{"formula": "HfTiN2", "sg": "R-3m", "case": "interstitial Ga", "xc": "DFT (r2SCAN)", "remark": "with one N atom pushed out of its site, with the framework broken", "binding energy of a single interstitial Ga atom [eV]": -8.85}
{"formula": "Ga4SnSb2Te", "sg": "No. 121", "case": "gallium self-interstitial", "xc": "r²SCAN+rVV10", "remark": "may include the filling of a band", "binding energy of a single interstitial Ga atom [eV]": -1.89}
{"formula": "HgCd5O6", "sg": "No. 12", "case": "gallium at an interstitial site", "xc": "DFT (r2SCAN)", "binding energy of a single interstitial Ga atom [eV]": -0.68, "volume change on inserting one Ga atom [Å^3]": 33.8, "net spin moment change of the simulation cell after inserting one gallium atom [μB]": 0.00}
{"formula": "Zr15N16", "sg": "P-1", "case": "interstitial Ga", "xc": "DFT (r2SCAN)", "binding energy of a single interstitial Ga atom [eV]": -1.63, "volume change on inserting one Ga atom [Å^3]": -0.3, "net spin moment change of the simulation cell after inserting one gallium atom [μB]": 0.00}
{"formula": "YZr2N3", "sg": "No. 139", "case": "gallium at an interstitial site", "xc": "DFT (r2SCAN)", "remark": "with one N atom pushed out of its site, with the framework broken", "binding energy of a single interstitial Ga atom [eV]": -6.59}
{"formula": "Fe4Pt", "sg": "No. 87", "case": "gallium at an interstitial site", "xc": "DFT (r2SCAN)", "remark": "with the framework broken", "binding energy of a single interstitial Ga atom [eV]": -4.16}
{"formula": "MnP-type NiSi", "case": "gallium at an interstitial site", "xc": "DFT (r2SCAN)", "remark": "with one Ni atom pushed out of its site, with the framework broken", "binding energy of a single interstitial Ga atom [eV]": -2.47}
{"formula": "gamma-Ca2SiO4", "sg": "No. 62", "case": "gallium at an interstitial site", "xc": "DFT (r2SCAN)", "remark": "may include the filling of a band", "binding energy of a single interstitial Ga atom [eV]": -4.57}
{"formula": "ordered Ba0.5Sr0.5O", "sg": "No. 166", "case": "gallium at an interstitial site", "xc": "DFT (r2SCAN)", "remark": "may include the filling of a band, with the framework broken", "binding energy of a single interstitial Ga atom [eV]": -4.61}
{"formula": "hexagonal CdTe", "case": "gallium at an interstitial site", "xc": "r²SCAN+rVV10", "remark": "may include the filling of a band", "binding energy of a single interstitial Ga atom [eV]": -1.97}